compound, symmetry, functional, remark, lowest zone-center optical phonon frequency (negative if imaginary) [cm⁻¹]
AlTa4Si, "I422, no. 97", MACE-MPA-0 (machine-learned potential), -, 70.72
PdCo6Fe, "P3m1, no. 156", PET-OMat-S (machine-learned potential), -, 42.17
ZnCuAuRh, "F-43m, no. 216", PBEsol, -, 139.2
Ir3Sc4, "R-3m, no. 166", PBEsol, -, 85.95
CrMo4, "I4/m, no. 87", PET-OMat-S (machine-learned potential), -, 146.6
Bi2S2Te, "R-3m, no. 166", MACE-MPA-0+D3(BJ) (machine-learned potential), -, 43.83
AgPd2La3, "R-3c, no. 167", SevenNet-0 (machine-learned potential), -, 40.75
MgIn8, I4/mmm, PET-OMAD-S (machine-learned potential), doubtful: it relaxed to a cell whose proportions differ from the given one's by over 8%, 37.48